Calculated properties

crystal  space group  case  method  remark  result
ordered Y2AgIn0.5Ga0.5(11-20) surface  R-3m, rhombohedral  5.1 Å film  DFT-HSE06  -  electron work function 3.51 eV
Sn3GeS3Se5  Pm  Te substituting for Se (site 1 of 5), 1 in 10  DD-r²SCANH  -  calculated largest energy gap near the Fermi level 0.798 eV; calculated HOMO-LUMO gap 0.798 eV
intermetallic AlSn4  -  (001) slab, about 13 Å thick  DFT (LDA)  doubtful  D(E) averaged from about 0.2 eV below to about 0.2 eV above E_F 0.488 states/eV per atom
Ag2SiTe3  Cmc21, orthorhombic  -  DFT-r2SCAN  -  CBM effective mass 0.12 m0
intermetallic Sc12In3Sn  P4/mmm, tetragonal  substitutional Si impurity at the In site (site 1 of 2), 1 in 6  DFT (LDA)  doubtful: the average over energy may be far from the value at the Fermi level itself, and can even change the other way  D(E) averaged from about 0.4 eV below to about 0.4 eV above E_F 1.478 states/eV per atom
intermetallic MgIn2  I4/mmm, tetragonal  neutral vacant Mg site, 27-atom cell, Mg-rich  DFT-PBEsol  -  defect formation energy 0.52 eV
tantalum niobium carbide TaNb2C2  R-3m, rhombohedral  -  r²SCAN+SOC  -  cell volume per atom 12.9 Å3/atom
ordered NbW0.5Mo1.5  Cmmm, orthorhombic  -  DFT-r2SCAN  -  formation energy from the elements -0.11 eV/atom